DFT (r2SCAN) run on amorphous InGaZnO4 (cooled at 270 K/ps), Ga atom (neighbours O at 1.82, 1.86 and 1.91 Å; H at 1.57 Å; nearest metal Ga at 3.12 Å; 1.57 Å from the defect) at an O vacancy holding one H (charge +1; as H on metal; the missing O was bonded to 1 In, 1 Ga and 2 Zn; nearest metals Ga at 1.9 Å, Zn at 2.4 Å, Zn at 2.5 Å, In at 2.8 Å and Ga at 3.3 Å) (remark: such values missed their lab check; a learned potential made the glass) finished: ⁷¹Ga quadrupole coupling constant (C_Q) = 22.6 MHz, η_Q = 0.81